| Compound | Symmetry | Functional | 3d orbital population per Sc atom (occupied states) | Occupied Sc 3d band center relative to the Fermi level [eV] | 5d orbital population per Pt atom (occupied states) | Occupied Pt 5d band center relative to the Fermi level [eV] | 4s orbital population per Ge atom (occupied states) | Occupied Ge 4s band center relative to the Fermi level [eV] |
|---|---|---|---|---|---|---|---|---|
| Sc₅Pt₄Ge₆ | Immm, #71 | r²SCAN | 1.9 | -2.32 | 9.0 | -4.03 | 1.4 | -9.65 |